Computed values

Crystal & Case & Theory & Remark & Highest filled level relative to the wurtzite phase's (aligned at the anions) [eV] & Lowest empty level relative to the wurtzite phase's (aligned at the anions) [eV] \\
\hline
layered hexagonal AlN co-doped with 8.33 cat% Mg and 8.33 cat% Ti, held flat & cell and ions relaxed to zero stress, single Al40Mg4Ti4N48 SQS cell & HSE06 on r²SCAN+rVV10 geometries & not checked against measurements & 0.84 & 0.13 \\
sphalerite-structure AlN:(Ca,Ti) with 8.33 at.% Ca and 8.33 at.% Ti relative to all cations & cell and ions relaxed to zero stress, single Al40Ca4Ti4N48 SQS cell & HSE06 on r²SCAN+rVV10 geometries & not checked against measurements & 0.16 & -0.02 \\
layered hexagonal GaN co-doped with 25 cat% Mg and 12.5 cat% Ta, held flat & cell and ions relaxed to zero stress, single Ga30Mg12Ta6N48 SQS cell & HSE06 on r²SCAN+rVV10 geometries & not checked against measurements & -0.03 & -0.49 \\
B3 (zinc blende) GaN containing 18.8 at.% substitutional Be (cation-site basis) and 6.25% compensating V_N (N-site basis) & cell and ions relaxed to zero stress, single Ga39Be9N45 SQS cell & HSE06 on r²SCAN+rVV10 geometries & not checked against measurements & -0.06 & -0.12 \\
layered hexagonal GaN co-doped with 16.7 cat% Mg and 16.7 cat% Si, held flat & cell and ions relaxed to zero stress, single Ga32Mg8Si8N48 SQS cell & HSE06 on r²SCAN+rVV10 geometries & not checked against measurements & 0.21 & -0.01 \\
sphalerite-type GaN with Dy occupying 25% of the cation sublattice & cell and ions relaxed to zero stress, single Ga36Dy12N48 SQS cell & HSE06 on r²SCAN+rVV10 geometries & not checked against measurements; 4f levels left out & -0.04 & -0.15 \\
rs-GaN with 4.17 cation% Ca and 4.17 cation% Si & cell and ions relaxed to zero stress, single Ga44Ca2Si2N48 SQS cell & HSE06 on r²SCAN+rVV10 geometries & not checked against measurements & 0.16 & -1.25 \\
GaN with 25% cation-site La doping in the layered-hexagonal (h-BN-type) phase, layers held planar & cell and ions relaxed to zero stress, single Ga36La12N48 SQS cell & HSE06 on r²SCAN+rVV10 geometries & not checked against measurements & 0.36 & -0.14 \\
Al0.83Sc0.17N with 4.17% cation-site In doping in the layered-hexagonal (h-BN-type) phase, layers held planar & cell and ions relaxed to zero stress, single Al38Sc8In2N48 SQS cell & HSE06 on r²SCAN+rVV10 geometries & not checked against measurements & 1.25 & -0.11 \\